crystal	space group	case	functional	result
In3AlN4	Cm	-	HSE	computed minimum vertical gap between the valence and conduction bands 1.41 eV; computed SOC-corrected band gap 1.41 eV
TbTa2Os2	I4/mmm	(001) surface	GGA-PBEsol	surface energy σ 1.88 J/m2